First-principles data

1. Na₂Li₃FeO₄ in Pnnm: r²SCAN+U and HSE06 static relative permittivity 9.9
2. MnTaO4 in P-1: r²SCAN+U and HSE06 static relative permittivity 20.9
3. PuH₂CP₂O₆ in C2/m: r²SCAN and HSE06 static relative permittivity 8.2
4. β-K2CO3 in C2/c: r²SCAN static relative permittivity 6.7; vs lab value: K2CO3 (P21/c): static permittivity 5.6 (289 K)
5. PtSe2 in R-3m: r²SCAN and r²SCAN+rVV10 static relative permittivity 18.8
6. BaSrGeO₄ in P2₁2₁2₁: r²SCAN static relative permittivity 15.6
7. A-type Pm₂O₃: r²SCAN static relative permittivity 20.0
8. Rh2O3(II)-type Al₂O₃: r²SCAN static relative permittivity 11.6; vs lab value: Al2O3 (α, corundum, R-3c): static permittivity 9.8
9. Ag₂InAlTe₄ in I4̄: r²SCAN and r²SCAN+rVV10 static relative permittivity 10.7
10. MgCoSnO₄ in Imma: r²SCAN+U and HSE06 static relative permittivity 8.7
11. In₅As₃S₃ in Pmm2: r²SCAN and r²SCAN+rVV10 static relative permittivity 12.7
12. YbMoO₄Cl in P1̄: r²SCAN and HSE06 static relative permittivity 8.8
13. Sr₃FeMoO₇ in I4mm: r²SCAN+U and PBEsol+U static relative permittivity 74.4
14. CaGeSe₂ in Pm: r²SCAN and r²SCAN+rVV10 static relative permittivity 30.3
15. pseudocubic CdIn₂Se₄: r²SCAN and r²SCAN+rVV10 static relative permittivity 10.3
16. CuB2S4O16 in P-1: r²SCAN and HSE06 static relative permittivity 4.8
17. SrFe₂O₄ in P2₁/c: r²SCAN+U and HSE06 static relative permittivity 12.3
18. Nd₂O₂Te in I4/mmm: r²SCAN static relative permittivity 20.1
19. GdTi₂O₅ in Pbam: r²SCAN+U and HSE06 static relative permittivity 19.5
20. ZnMoN₂ in P6₃/mmc: r²SCAN static relative permittivity 30.2
21. Ag2ZnSiSe4 in I-4: r²SCAN static relative permittivity 9.8
22. SrCaAl₂Si₂N₆ in P1: r²SCAN static relative permittivity 12.1
23. Sr₅NbN₅ in Pbcm: r²SCAN static relative permittivity 16.8
24. MnSbSe₂Br in Pnma: r²SCAN+rVV10 and PBEsol+U static relative permittivity 27.2
25. CoSF in P2/m: r²SCAN and HSE06 static relative permittivity 7.8
26. double perovskite Ba₂InTaO₆: r²SCAN static relative permittivity 26.1; vs lab value: static permittivity 37.2 (ceramic, microwave frequency)
27. Ba₂MoO₅ in I4mm: r²SCAN static relative permittivity 16.0
28. Sr₂Sn₃O₈ in P6₃mc: r²SCAN static relative permittivity 8.8
29. byströmite (MgSb₂O₆): r²SCAN static relative permittivity 10.0
30. RbMg(CO₃)F in P6̄2m: r²SCAN static relative permittivity 6.4
31. AgC2N2H4S in P-1: r²SCAN and r²SCAN+rVV10 static relative permittivity 5.8
32. In3O3N in R-3m: r²SCAN static relative permittivity 12.6